Computed values

Task: estimate the MACE-MPA-0 (machine-learned potential) result for Mo4VCo5 (P4/mmm).
Answer: C44 109.3 GPa, polycrystalline Poisson's ratio ν (Hill average) 0.342, aggregate compressional wave velocity VP 5.987 km/s, vt (polycrystal) 2.936 km/s and Debye characteristic temperature from elastic data 419.9 K

Q: What does HSE06 give for CsCN (Cc) (under an applied pressure of 0.5 GPa)?
A: The atomic volume is 30.9 Å³ per atom.

Q: What does PBEsol give for Mg3HgZn2S6 (P1) (P1 order with 50% unlike pairs)?
A: The atomic volume is 21.8 Å³ per atom.

Task: estimate the PET-MAD-S 1.6+D3(BJ) (machine-learned potential) result for BaLuLiS2Te (Cmcm) (remark: without LO-TO splitting).
Answer: highest-frequency Γ mode without LO–TO splitting 426 cm⁻¹

Task: estimate the LDA result for Sr2AsF (R-3m) (remark: doubtful).
Answer: harmonic mean of the directional hole effective masses 0.482 m₀

Task: estimate the PET-OMat-S (machine-learned potential) result for V2SiGe (Pmc21).
Answer: heat of formation -0.24 eV/atom

Task: estimate the SCAN0 result for GaAlAs2 (P3m1) (lattice fixed to that of InAlAs2).
Answer: computed lowest direct band-gap energy E_dir 1.621 eV

Q: What does PBEsol give for Mo3Cr2 (P4/mmm) (uniaxial [001] strain of +2.4%)?
A: The atomic volume is 13.9 Å³ per atom.

Task: estimate the r2SCAN result for Y4IrSe3 (Cmmm).
Answer: density of states N(E) averaged over approximately EF ± 0.2 eV 0.641 states/eV per atom

Q: What does MS0 give for ScAuPd4 (F-43m)?
A: The density of states N(E) averaged over approximately EF ± 0.2 eV is 0.522 states/eV per atom.

Task: estimate the HSE06@PBE result for a nanosheet of GeSb2Te4 (remark: doubtful: the k-points may have missed a band edge, or a crossing of bands).
Answer: electron affinity χ 4.43 eV

Q: What does HSE06 give for Nb2V3Mo (R-3m) ((0001) plane strained biaxially by -3%)?
A: The atomic volume is 14.9 Å³ per atom.

Task: estimate the PBEsol result for CsCuC2 (P4/mmm).
Answer: lowest optical phonon frequency at Γ (imaginary shown as negative) 27.04 cm⁻¹, E_onset (α = 10 μm⁻¹) 2.226 eV, reflectivity at 589 nm 17.20 %, refractive index at 589 nm 2.331, extinction coefficient k at 589 nm 0.407 and refractive index at 193 nm 1.682

Q: What does LDA give for PbFe4As10O22 (P-1) (+0.5% biaxial strain in the (001) plane) (remark: not the ground state)?
A: The computed E_gap is 0.21 eV.

Q: What does PET-OMat-S (machine-learned potential) give for Ta2MnRu3 (P4/mmm)?
A: The atomic volume is 15.4 Å³ per atom.

Q: What does HSE06 give for GdSn (Pm-3m)?
A: The heat of formation is -0.57 eV/atom.